First-principles data

Crystal, Space group, Functional, Modulus of rigidity [GPa], Young's modulus [GPa]
NaB3Se5, Pna2_1, r2SCAN, 12, 33
Cs2AgIn3Te6, C2/c, r2SCAN, 8, 21
SbAsTe2Se, R3m, r²SCAN+rVV10, 21, 52
Ho2Al, Pnma, r2SCAN, 33, 83